| formula | symmetry | case | functional | remark | result |
|---|---|---|---|---|---|
| Ni$_3$Fe$_3$O$_8$ | Imm2 | +1.6% uniaxial strain along [001], other dimensions held | LDA | doubtful | calculated bandgap energy 0.00 eV |
| Pb$_3$BaS$_2$Se$_2$ | R$\bar{3}$m | - | GGA-PBE | - | cell volume per atom 30.3 Å^3/atom |